Computed values

Crystal & System & Theory & Remark & log10 uptake rate on Mo(110) minus log10 uptake rate on SiO$_{2}$ at 150 °C & log10 uptake rate on Mo(110) minus log10 uptake rate on SiO$_{2}$ at 250 °C & log10 uptake rate on Mo(110) minus log10 uptake rate on SiO$_{2}$ at 350 °C \\
\hline
Mo(110) (clean) vs. a-SiO$_{2}$ (4.1 OH nm⁻²) & initial uptake of Mo(CO)6 after the inhibitor ethanol (100 Pa; a layer with a one-molecule gap in each cell wherever it stays), 10 Pa precursor partial pressure & transition-state theory on optB88-vdW//r2SCAN+rVV10 (no better than guessing on published processes) & r2SCAN+rVV10 missed its lab check on sticking probabilities; first steps on ideal surfaces, not a film's selectivity; one patch of a glass that a learned potential made; the slab has a lower form; this approach missed its lab check on selectivity; uptake on Mo(110) is rough & 7.1 & 6.6 & 6.2 \\